Calculated properties

- Co9InSn2 in P-3m1: MACE-MPA-0 (machine-learned potential) (remark: without LO-TO splitting) highest-frequency Γ mode without LO–TO splitting 219 1/cm
- Bi3Se3O in P6_3/m, no. 176: r2SCAN formation energy -0.5 eV/atom